Calculated properties

Task: estimate the anisotropic Eliashberg theory in r2SCAN result for Sn2SbAs in R-3m.
Answer: Tc within anisotropic Migdal-Eliashberg theory at the r2SCAN level 1.7 K

Q: What does anisotropic Eliashberg theory in r2SCAN give for tetragonal BaRu₂P₂ in I4/mmm?
A: The Tc within anisotropic Migdal-Eliashberg theory at the r2SCAN level is 0.0 K.

Q: What does anisotropic Eliashberg theory in r2SCAN give for cubic RhCuBe₂ in Fm3̄m?
A: The Tc within anisotropic Migdal-Eliashberg theory at the r2SCAN level is 0.0 K.

Q: What does anisotropic Eliashberg theory in r2SCAN give for cubic ScTiTc₂ in Fm3̄m?
A: The Tc within anisotropic Migdal-Eliashberg theory at the r2SCAN level is 5.2 K.